Computed values

With r²SCAN, we obtain for the asymmetric 45.0° grain boundary (4 -4 1)/(-1 -14 10) (Σ99) in bcc Mo (remark: not checked against measurements) a GBE of 2.23 J/m^2.
With RPBE, we obtain for the Σ33 (225)[11̄0] CSL symmetric tilt grain boundary in Cu (fcc) (remark: the same calculation in r2SCAN missed its lab check; may depend on the cell's size) a grain boundary formation energy of 0.480 J/m^2.
With r²SCAN, we obtain for the Σ3 (111)[1-10] symmetric tilt grain boundary (coherent twin) in fcc Ag (remark: this method missed its lab check) a GBE of 0.007 J/m^2 and an excess volume per unit interface area of 0.01 Å.
Calculations on the (102) twin boundary in the monoclinic phase of HfO₂ with r²SCAN (remark: not checked against measurements) yield a grain boundary formation energy of 1.010 J/m^2 and an interfacial excess volume per unit area of 0.29 Å.
With r²SCAN, we obtain for the Σ53 (6-41)[11-2] symmetric tilt grain boundary in bcc W (remark: this method missed its lab check) a GBE of 2.862 J/m^2 and an excess volume per unit interface area of 0.34 Å.
Calculations on the Σ5 (310)[001] symmetric tilt grain boundary in bcc Fe with RPBE (remark: the same calculation in r2SCAN missed its lab check) yield a grain boundary formation energy of 1.502 J/m^2.
Calculations on the (104)[010] symmetric tilt grain boundary in C11b MoSi2 with GGA-PBEsol (remark: not checked against measurements) yield a grain boundary formation energy of 1.778 J/m^2.
With r²SCAN, we obtain for the (224̄1)-twin boundary in WC-prototype TaN (remark: not checked against measurements) a grain boundary formation energy of 3.107 J/m^2 and an interfacial excess volume per unit area of 0.35 Å.
Calculations on the asymmetric 40.5° grain boundary (5 -14 3)/(-5 -13 6) (Σ23) in bcc Nb with RPBE (remark: not checked against measurements; may depend on the cell's size) yield a GBE of 1.14 J/m^2.
Calculations on the Σ19 (331)[1-10] symmetric tilt grain boundary in rock-salt MgO with HSE (remark: not checked against measurements) yield a grain boundary formation energy of 2.236 J/m^2.
Calculations on the Σ9(771)/(5̄5̄7)[11̄0] asymmetric tilt GB in fcc Al with r²SCAN (remark: this method missed its lab check) yield a GBE of 0.592 J/m^2 and an excess volume per unit interface area of 0.45 Å.
With RPBE, we obtain for the Σ19 (532)[-111] symmetric tilt grain boundary in L12 Al3Sc (remark: not checked against measurements) a grain boundary formation energy of 0.933 J/m^2.
Calculations on the Σ59 (7-13)[11-2] symmetric tilt grain boundary in rock-salt TiN with r²SCAN (remark: not checked against measurements) yield a GBE of 2.376 J/m^2 and an excess volume per unit interface area of 0.65 Å.
Calculations on the θ-CuAl₂ grain boundary (asymmetric, 52°, planes (8̄ 3̄ 1)/(4 1 1)) with GGA-PBEsol (remark: not checked against measurements) yield a GBE of 0.59 J/m^2.
With GGA-PBEsol, we obtain for [12̄10] symmetric tilt grain boundary with (101̄5) boundary plane in hcp Ru (remark: the same calculation in r2SCAN missed its lab check) a grain boundary formation energy of 1.950 J/m^2.
With r²SCAN, we obtain for the Σ43 (335)[1-10] symmetric tilt grain boundary in CsCl-type NiAl (remark: not checked against measurements; a lower structure may exist; may depend on the cell's size) a GBE of 0.973 J/m^2 and an excess volume per unit interface area of 0.25 Å.
Calculations on the Σ75 (7-51)[11-2] symmetric tilt grain boundary in rock-salt HfN with RPBE (remark: not checked against measurements) yield a grain boundary formation energy of 1.640 J/m^2.
Calculations on the asymmetric 50.1° grain boundary (2 -3 0)/(-2 8 -7) (Σ39) in CsCl-type RhAl with RPBE (remark: not checked against measurements) yield a GBE of 1.47 J/m^2.
With GGA-PBEsol, we obtain for the Σ21 (111) twist grain boundary in diamond-cubic C (remark: not checked against measurements) a grain boundary formation energy of 3.288 J/m^2.
Calculations on the (2̄ 2 7)/(5̄ 5 3) asymmetric [110] tilt boundary with a misorientation of 45.0° in CsCl-structured RuAl with r²SCAN (remark: not checked against measurements; a lower structure may exist) yield a GBE of 1.78 J/m^2.
With r²SCAN, we obtain for the asymmetric 61.9° grain boundary (1 -5 5)/(-7 -1 1) (Σ17) in A15 Mo3Al (remark: not checked against measurements; may depend on the cell's size) a GBE of 2.06 J/m^2.
Calculations on the symmetric tilt grain boundary on the (501) plane about the [010] axis in WSi₂ (C11b structure) with RPBE (remark: not checked against measurements) yield a grain boundary formation energy of 1.392 J/m^2.
With RPBE, we obtain for the asymmetric 48.6° grain boundary (2 -5 0)/(-14 -1 8) (Σ87) in fluorite CoSi2 (remark: not checked against measurements) a GBE of 1.17 J/m^2.
Calculations on the asymmetric 56.4° tilt grain boundary about [111], (-5 9 -4)/(-18 7 11) in fcc Ir with RPBE (remark: not checked against measurements; may depend on the cell's size) yield a GBE of 1.31 J/m^2.
With GGA-PBEsol, we obtain for the asymmetric 44.4° grain boundary (1 -11 5)/(-1 -1 1) (Σ21) in fluorite NiSi2 (remark: not checked against measurements) a GBE of 1.05 J/m^2.
Calculations on the WC-type WC (224̄1) twin boundary with GGA-PBEsol (remark: not checked against measurements) yield a grain boundary formation energy of 4.205 J/m^2.
Calculations on the Σ5 (310)[001] symmetric tilt grain boundary in bcc Ta with RPBE (remark: the same calculation in r2SCAN missed its lab check; may depend on the cell's size) yield a grain boundary formation energy of 1.316 J/m^2.
Calculations on [12̄10] symmetric tilt grain boundary with (101̄4) boundary plane in hcp Hf with RPBE (remark: the same calculation in r2SCAN missed its lab check; may depend on the cell's size) yield a grain boundary formation energy of 0.775 J/m^2.
With HSE, we obtain for the (110) twin boundary in the monoclinic phase of ZrO₂ (remark: not checked against measurements; a lower structure may exist) a grain boundary formation energy of 0.452 J/m^2.
With GGA-PBEsol, we obtain for the (42-61) twin boundary in WC-type MoP (remark: not checked against measurements) a grain boundary formation energy of 1.857 J/m^2.
With HSE, we obtain for the Σ9 (221)[1-10] symmetric tilt grain boundary in diamond-cubic Si (remark: not checked against measurements) a grain boundary formation energy of 0.212 J/m^2.
Calculations on the asymmetric 78° grain boundary (1 -2 11)/(6 1 -11) in Os2Al3-type Ru2Al3 with r²SCAN (remark: not checked against measurements) yield a GBE of 1.6 J/m^2.